Simulation summary

At the PBEsol level, rutile VO<sub>2</sub> (shear strain of +3% between the [001] and [100] directions) shows an electronic density of states near the Fermi level (within about 0.2 eV) of 0.510 states/eV per atom, a spin polarization P close to the Fermi level of 82.48 %, a largest local magnetic moment (spin contribution) of 1.015 μB, a strain-induced change in total energy of 3.648 meV/atom and a shear stress of 4.002 GPa.

According to MS0, SnGe<sub>2</sub>C<sub>2</sub> [Imm2] has an electronic density of states near the Fermi level (within about 0.2 eV) of 0.111 states/eV per atom.

At the LDA level, In<sub>2</sub>PdF<sub>5</sub> [P4/mmm] (-1% isotropic strain within the (001) plane) shows an electronic density of states near the Fermi level (within about 0.2 eV) of 0.068 states/eV per atom.

According to BEEF-vdW, Ru<sub>2</sub>MoNb<sub>3</sub> [P4/mmm] ((001) in-plane biaxial strain of +2%, no out-of-plane cell relaxation) has an electronic density of states near the Fermi level (within about 0.2 eV) of 0.875 states/eV per atom, a strain-induced change in total energy of 18.64 meV/atom and a mean in-plane normal stress in the tension-positive convention of 9.342 GPa.

According to LDA, CoSr<sub>2</sub>PO<sub>6</sub> [Fm-3m] has an electronic density of states near the Fermi level (within about 0.2 eV) of 0.382 states/eV per atom, a spin polarization P close to the Fermi level of -98.25 % and a largest local magnetic moment (spin contribution) of 2.784 μB.

According to WC, Ga<sub>2</sub>Hg<sub>2</sub>Y [I4/mmm] has an electronic density of states near the Fermi level (within about 0.2 eV) of 0.229 states/eV per atom.

According to r2SCAN, MoPt3 [I4/mmm] has an electronic density of states near the Fermi level (within about 0.2 eV) of 0.724 states/eV per atom and an average Fermi velocity of 4.516 10⁵ m/s.

According to WC, ReMnB<sub>8</sub> [P2/m] has an electronic density of states near the Fermi level (within about 0.2 eV) of 0.232 states/eV per atom, a spin polarization P close to the Fermi level of -12.80 % and a largest local magnetic moment (spin contribution) of 0.567 μB.

According to r²SCAN+rVV10, Cr2NbWN4 [P3m1] (+1.6% biaxial strain in the (0001) plane, other dimensions held) has an electronic density of states near the Fermi level (within about 0.2 eV) of 0.382 states/eV per atom.

At the r2SCAN level, Ga<sub>3</sub>BN<sub>3</sub>P [Cm] (pressurized to 3 GPa) shows an electronic density of states near the Fermi level (within about 0.2 eV) of 0.018 states/eV per atom.

At the WC level, Ga<sub>3</sub>Co<sub>4</sub>Ge [P4/mmm] shows an electronic density of states near the Fermi level (within about 0.2 eV) of 0.552 states/eV per atom, a spin polarization P close to the Fermi level of 32.61 %, a largest local magnetic moment (spin contribution) of 0.536 μB, a MAE per atom (> 0 for easy axis) of -0.002 meV/atom, a volumetric magnetocrystalline anisotropy K<sub>mc</sub> (positive for easy axis, negative for easy plane) of -0.028 MJ/m³ and a local orbital moment on the most magnetic species of 0.016 μB.

According to PBEsol, Ag<sub>6</sub>CuSb<sub>2</sub> [P-62m] (remark: doubtful: the k-mesh, or the interpolation on it, may be too coarse) has an electronic density of states near the Fermi level (within about 0.2 eV) of 0.296 states/eV per atom.

According to optPBE-vdW, AlCr<sub>4</sub>Mo [F-43m] has an electronic density of states near the Fermi level (within about 0.2 eV) of 0.647 states/eV per atom.

According to LDA, RhPt5 [P4/mmm] (+4.5% biaxial strain in the (001) plane) has an electronic density of states near the Fermi level (within about 0.2 eV) of 1.848 states/eV per atom.

According to r2SCAN, SnCu [P6/mmm] (remark: doubtful) has an electronic density of states near the Fermi level (within about 0.2 eV) of 0.387 states/eV per atom.

At the TM level, Cu<sub>2</sub>SrGeSb<sub>2</sub> [P-3m1] (-1% isotropic strain within the (0001) plane) shows an electronic density of states near the Fermi level (within about 0.2 eV) of 0.121 states/eV per atom.